Simulation summary

| crystal | case | method | remark | Hirshfeld spin moment of Sc [Bohr magnetons] | spin moment of the whole cell (N↑ − N↓) [Bohr magnetons] |
|---|---|---|---|---|---|
| one Sc atom on a free-standing trigonal-prismatic (1H) WSe2 monolayer with two adjacent Se top-bottom pairs missing | at the saddle point for penetration through the sheet | r2SCAN+rVV10 | the spin state depends on the k-mesh | 0.38 | 1 |